DFT results

DFT (r2SCAN) run on MoAs₂ (C2/m) finished: K0 = 150 GPa